Q: What does DFT (PBE) give for LuTaO4 (space group P2/c, No. 13) (uniaxially strained by +1.5% along [100], zero transverse strain)?
A: The calculated bandgap is 4.30 eV.

Q: What does DFT (PBE) give for HfZrPt3Ni3 (space group P6_3/mmc, No. 194)?
A: The maximum site-projected spin moment is 0.000 μ_B.